Calculated properties

Q: What does r2SCAN+rVV10 give for Zr on Al's site in Al2SbAs [P-4m2] (an ordered alloy)?
A: The nearest-neighbor Zr-As distance (charge state +1) is 2.63 Å, the distance of the Zr atom from the lattice site, charge +1 is 0.16 Å, the nearest-neighbor Zr-As distance (charge state 0) is 2.62 Å and the distance of the Zr atom from the lattice site, charge 0 is 0.33 Å.